First-principles data

antifluorite dimagnesium carbide, (001) in-plane biaxial strain of +1.5% by DFT-HSE06 → calculated band-gap energy 1.30 eV
NaSTeY in R3m by DFT-HSE06 → calculated min. direct gap 2.888 eV
Hf3Ru2Au in P4/mmm by DFT-HSE06 → lowest optical phonon frequency at Γ (imaginary shown as negative) 52.53 1/cm
STe<sub>2</sub>Zr in P2<sub>1</sub>/m by HSE06+D3(BJ) → cell volume per atom 23.7 Å³/atom
PdSi<sub>2</sub>Ti in Pmn2<sub>1</sub> by DFT-PBEsol → cell volume per atom 14.1 Å³/atom
SrCu in R-3m by rev-vdW-DF2 (remark: doubtful) → Fermi-surface average of v<sub>F</sub> 4.305 10⁵ m/s
HfLu<sub>2</sub>MgO<sub>6</sub> in R-3 by LAK (remark: doubtful: it includes the strain energy of another functional's geometry) → E<sub>form</sub> -3.62 eV per atom
BrSi<sub>2</sub> in R-3m, fixed Si<sub>2</sub>Cl cell by DFT-HSE06 → calculated band-gap energy 1.61 eV
AlGaInP<sub>3</sub> in P3m1, (0001) in-plane biaxial strain of +0.5% by PET-OMAD-S (machine-learned potential) → cell volume per atom 22.1 Å³/atom
CaF<sub>6</sub>Rh in R-3 by DFT-r2SCAN → E<sub>form</sub> -2.67 eV per atom
BaO<sub>9</sub>Sc<sub>4</sub>Sr<sub>2</sub> in R-3m by DFT-r2SCAN → cell volume per atom 14.0 Å³/atom
RhCu2In in P4/mmm, +1.2% uniaxial strain along [001] by DFT-PBEsol (remark: without LO-TO splitting) → highest-frequency Γ mode without LO–TO splitting 231 1/cm